cubic titanium(III) nitride (TiN) (space group No. 225), open step edge running parallel to [11-2] on N-terminated (111) terraces, unreconstructed, one layer high, from the vicinal (243) surface with terraces 8.9 Å wide, second lowest-energy edge termination in PBEsol at midway chemical potentials, whose least coordinated atom is N with 2 neighbours, stoichiometric by RPBE on rescaled PBEsol geometries (remark: the same calculation in r2SCAN+rVV10 missed its lab check; a single point with large forces left, so relaxing it would change the energy; may include a rearrangement that the flat terrace's cell can't make; the unreconstructed terrace may be unstable against steps) → step formation energy per period 781 meV, step formation energy per length 149.0 meV/Å
cubic wolfram (W) (space group No. 229), [01-1] step (for a miscut toward (111)) on the (211) surface, unreconstructed, one layer high, from the vicinal (322) surface with terraces 9.1 Å wide by LDA on rescaled PBEsol geometries (remark: the same calculation in r2SCAN+rVV10 missed its lab check; not converged with the slab's thickness or the k-mesh; depends on the convention for the terraces' area, here their perpendicular projection) → step formation energy per period 435 meV, step formation energy per length 97.9 meV/Å